DFT results

Crystal	Space group	Case	Functional	Total spin moment per cell [μ_B]	Largest local magnetic moment (spin contribution) [μ_B]
monoclinic AlB2N3	Pm	point defect V_B⁰ (site 1 of 4), 48-atom cell	DFT-r2SCAN	3	0.560